Within r2SCAN meta-GGA, InNi4Sb3Sr2 (P-4m2) is found to have a barycentre of the filled part of the Sb 5s band referenced to the Fermi energy of -9.97 eV, a number of electrons in occupied 5p states per Sb atom of 3.9 and a barycentre of the filled part of the Sb 5p band referenced to the Fermi energy of -3.47 eV.
Within r2SCAN+rVV10, Rb3S8U3V (R-3m) is found to have a barycentre of the filled part of the V 3d band referenced to the Fermi energy of -1.48 eV, a number of electrons in occupied 3p states per S atom of 4.7 and a barycentre of the filled part of the S 3p band referenced to the Fermi energy of -3.49 eV.
CFe2Ge2LaSc (Cm) was studied in r2SCAN meta-GGA, where its barycentre of the filled part of the C 2p band referenced to the Fermi energy equals -3.56 eV.
Within r2SCAN+rVV10, La5IrS4 (I4/mmm) is found to have a barycentre of the filled part of the S 3p band referenced to the Fermi energy of -4.54 eV.
BaYPd2P2 (P-3m1) was studied in r2SCAN meta-GGA, where its barycentre of the filled part of the P 3p band referenced to the Fermi energy equals -2.97 eV.
La3SbTe2 (Immm) was studied in r2SCAN+rVV10, where its barycentre of the filled part of the Sb 5p band referenced to the Fermi energy equals -2.54 eV, its number of electrons in occupied 5s states per Te atom equals 1.6, its barycentre of the filled part of the Te 5s band referenced to the Fermi energy equals -12.18 eV, its number of electrons in occupied 5p states per Te atom equals 4.4 and its barycentre of the filled part of the Te 5p band referenced to the Fermi energy equals -3.94 eV.
Within r2SCAN+rVV10, PdAsSe4 (P2/m) is found to have a barycentre of the filled part of the Se 4p band referenced to the Fermi energy of -3.16 eV.
As3In4S (I-42m) was studied in r2SCAN+rVV10, where its barycentre of the filled part of the As 4p band referenced to the Fermi energy equals -4.08 eV, its number of electrons in occupied 3p states per S atom equals 4.6 and its barycentre of the filled part of the S 3p band referenced to the Fermi energy equals -5.16 eV.